Computed values

Q: What does dielectric-dependent range-separated hybrid r2SCAN give for O on S's site in free-standing monolayer PdS2 (pentagonal) (remark: such values missed their lab check)?
A: The transition level above valence band (+1/0) is 0.18 eV, the transition level below conduction band (+1/0) is 2.57 eV and the transition level relative to the vacuum level (+1/0) is -6.35 eV.

Q: What does DFT-r2SCAN give for α-ZrSi (Pnma) (r2SCAN structure, axes b < c < a)?
A: The ballistic conductance per area (across the (111) plane) is 0.244 ×10¹⁵ S/m².

Task: estimate the transition-state theory on optB88-vdW//r2SCAN+rVV10 (no better than guessing on published processes) result for the initial uptake of bis(ethylcyclopentadienyl)ruthenium after the inhibitor benzotriazole (100 Pa; a full layer wherever it stays) on pristine Ru(0001) against a methylated amorphous SiO2 model of SiOCH bearing 2.8 Si-CH3 and 1.4 OH groups per nm² (10 Pa precursor partial pressure) (remark: r2SCAN+rVV10 missed its lab check on sticking probabilities; first steps on ideal surfaces, not a film's selectivity; one patch of a glass that a learned potential made; the limits are for a further step that takes 1 s or no time; the slab may have a lower form; this approach missed its lab check on selectivity; uptake on Ru(0001) may be too high; uptake on SiOCH may be too high).
Answer: lower limit of log10 of the uptake rate on Ru(0001) over that on SiOCH (150 °C) 14.4 and upper limit of log10 of the uptake rate on Ru(0001) over that on SiOCH (150 °C) 18.1

Q: What does r2SCAN + SOC give for Pt2CuIn (P4/mmm) (geometry optimized at the r²SCAN level)?
A: The ballistic conductance per area (across the (001) plane) is 0.550 ×10¹⁵ S/m², the ballistic conductance per area (across the (100) plane) is 0.413 ×10¹⁵ S/m², the ballistic conductance per area (across the (110) plane) is 0.417 ×10¹⁵ S/m², the ballistic conductance per area (across the (101) plane) is 0.513 ×10¹⁵ S/m² and the ballistic conductance per area (across the (111) plane) is 0.487 ×10¹⁵ S/m².

Q: What does r2SCAN+rVV10 give for the etch step (*O)SiF3 + CF2(g) → SiF3-CF2-*O (CF2 inserting into the Si-O back bond; once the site has reacted with 1 HF) on α-quartz SiO2(0001) with a geminal silanol density of 9.7 × 10^14 OH/cm² (simulation cell with a 1.44 nm² cross-section parallel to the surface)?
A: The Si-C distance at the transition state (a bond that the reaction forms) is 1.89 Å, the O-C distance at the transition state (a bond that the reaction forms) is 1.96 Å, the Si-O distance at the transition state (a bond that the reaction breaks) is 1.83 Å and the lower bound on the transition state's imaginary frequency is 109 cm-1.

Task: estimate the HSE06 on r2SCAN+rVV10 geometries result for tetragonal (P42/nmc) ZrO2 with Y on 6.25% of the cation sites and compensating vacancies on 1.56% of the O sites (stress-free, one quasi-random Zr30Y2O63 cell) (remark: not checked against measurements).
Answer: calculated band gap (counting any defect levels) 5.65 eV

Q: What does transition-state theory on optB88-vdW//r2SCAN+rVV10 give for tetrakis(dimethylamido)hafnium adsorbed on a full inhibitor layer of butanal (bound by butanal → C4H7O* + ½ H2; 3.8 per nm²) on bare ruthenium(0001) (cell footprint 1.57 nm²) (remark: not checked against measurements; with estimated vibrations)?
A: The Arrhenius activation energy of molecular desorption (250 °C) is 0.83 eV, the log10 of the rate constant of molecular desorption in s⁻¹ (150 °C) is 9.2, the log10 of the rate constant of molecular desorption in s⁻¹ (250 °C) is 11.1 and the log10 of the rate constant of molecular desorption in s⁻¹ (350 °C) is 12.4.

Task: estimate the CCSD(T)//ωB97X-D3(BJ) result for H⁺ fragment ion production via e⁻ + GaH2I → GaHI + H⁺ + 2e⁻ in the gas phase (remark: not checked against measurements).
Answer: thermochemical threshold energy at 0 K 16.88 eV

Q: What does r2SCAN+rVV10 give for a lone Cu adatom on the Ag-alloyed W(110) surface, with Ag in 25% of top-layer sites (remark: not checked against measurements; the added element's arrangement is assumed)?
A: The hopping diffusion barrier in the easiest direction is 0.681 eV and the barrier for exchange with a surface atom is 0.500 eV.

Q: What does r2SCAN+rVV10 give for a surface Mo atom (bonded to 10 Mo, and to S of the adsorbate; 0.1 Å above the adsorbate-free surface's top heavy atom; one of 2 alike) beside intact adsorbed MeSH on clean (110) surface of molybdenum (adsorbed at an areal density of 0.89/nm²) (remark: at best metastable, as a reacted form is lower)?
A: The shortest bond length Mo-Mo is 2.68 Å, the longest bond length Mo-Mo is 3.16 Å and the bond length Mo-S (to the adsorbate) is 2.44 Å.

Q: What does DFT-r2SCAN give for the (Hf_Si–C_Si) defect complex in beta-silicon nitride (charge 0, C1 but nearly Cs symmetry, local vibrational mode: the highest of 2, mainly a stretch of N-C)?
A: The isotope shift of the harmonic wavenumber (¹³C in place of ¹²C at the defect's C) is -30.3 cm-1 and the isotope shift of the harmonic wavenumber (¹⁵N in place of ¹⁴N at an N 1.35 Å from the defect's C) is -13.5 cm-1.

Task: estimate the DD-RSH-CAM result for the point defect Cu_i in paratellurite (tellurium dioxide).
Answer: distance from the Cu atom to its nearest neighbour, O (charge +3) 1.85 Å, distance from the Cu atom to its nearest neighbour, O (charge +2) 1.86 Å, distance from the Cu atom to its nearest neighbour, O (charge +1) 2.07 Å and distance from the Cu atom to its nearest neighbour, O (charge -1) 2.04 Å